Calculations on the titanium iridium palladium silicide Ti2IrPdSi4 [Pm] with r2SCAN meta-GGA yield a distance from iridium to the closest atom in its first coordination shell of 2.401 Å and a largest Ir–ligand distance in the first coordination shell of 2.654 Å.
Calculations on the niobium ruthenium iridium oxide NbRu2IrO8 [Imm2] with r2SCAN meta-GGA (remark: doubtful) yield a distance from iridium to the closest atom in its first coordination shell of 1.974 Å.
With DFT (PBE), we obtain for IrNi3Si4 [Pm] a distance from iridium to the closest atom in its first coordination shell of 2.364 Å and a largest Ir–ligand distance in the first coordination shell of 2.814 Å.